First-principles data

We ran hybrid DFT (HSE06) on an interstitial Li atom in diamond (carbon) (remark: this charge state isn't settled) and found that its shortest Li–C bond length, q = -1 is 1.61 Å.